- Fe3Pt5CoNi [Pm]: EAM (force field) Hill shear modulus 57.82 GPa, polycrystalline Young's modulus (Hill) 159.3 GPa, maximum zone-centre vibrational frequency of the computational cell 238.4 cm⁻¹, ΔH_mix relative to Fe3Pt5Ni2 (P2/m) and Fe3Pt5Co2 (P2/m) 0.133 meV/atom, VRH Poisson's ratio 0.378, aggregate compressional wave velocity VP 4.238 km/s
- Ga5HfIr6 [Immm, No. 71], neutral hydrogen at an interstitial site (H_{i}), 24-atom supercell: r2SCAN meta-GGA DOS near EF (about ±0.4 eV) 0.244 states/eV per atom
- AlCuMg2(0001) surface [P63/mmc, No. 194], 12.6 Å thick film: HSE06 hybrid DFT calculated E_gap 0.00 eV
- Co4CuTi5(110) surface [P4/mmm, No. 123], 8.3 Å thick film: r2SCAN meta-GGA (remark: doubtful) mean distance to the closest neighbouring atom 2.488 Å, slab thickness between the outermost nuclei 6.536 Å, shortest interatomic distance d_min 2.387 Å
- Mg2Sc3Ag [P4/mmm]: HSE12s DOS near EF (about ±0.4 eV) 0.693 states/eV per atom
- N3TaW2 [P3m1, No. 156], neutral vacant tungsten site (VW) (site 1 of 4), relative to the pure elements, supercell of 48 atoms: PET-OMat-S (machine-learned potential) formation energy 1.33 eV
- Ni4Pd4Rh(110) surface [I4/mmm, No. 139], 16.8 Å thick film: r2SCAN meta-GGA calculated E_gap 0.00 eV
- Mg4O3Se [Pm-3m, No. 221]: r2SCAN meta-GGA directionally averaged hole effective mass (harmonic mean) 0.686 mₑ, median optical excitation energy 8.988 eV
- Nb5Ru6Ta(010) surface [Immm, No. 71], 10.3 Å thick film: HSE06 hybrid DFT DOS near EF (about ±0.2 eV) 0.430 states/eV per atom
- Zr3Ta2C5 [C2/m], W substituting for Ta, 1 in 6: rMS-RPBEl (remark: doubtful: it includes the strain energy of another functional's geometry) ΔE_sub 1.68 eV
- CsK2O4Os [I-4m2, No. 119]: HSE06 hybrid DFT magnetization M 0.12 Bohr magnetons per atom
- La2CoIr5Rh4 [Immm]: PBEsol+DMFT largest local d moment surviving at long times in the paramagnet 0.891 μ_B, largest instantaneous d-shell magnetic moment 1.656 μ_B, quasi-particle mass in units of the bare band mass 1.344
- B2 IrAl [Pm-3m]: SG4 DOS near EF (about ±0.4 eV) 0.355 states/eV per atom
- Cd3Zn4Se7 [R3], Cu substituting for Cd, 1 in 6: SevenNet-l3i5 (machine-learned potential) ΔE_sub 1.24 eV
- In6GaAlN8 [Cm], neutral In vacancy (site 4 of 6), 32-atom cell: HSE06 hybrid DFT calculated largest Eg near the Fermi energy 0.954 eV, calculated HOMO-LUMO energy gap ΔEHL 0.954 eV, total spin magnetic moment of the cell 3 μ_B, highest spin moment of any atom 0.747 μ_B
- Au2HfPd [Pmmn, No. 59]: DFT (PBEsol) bulk modulus K 184 GPa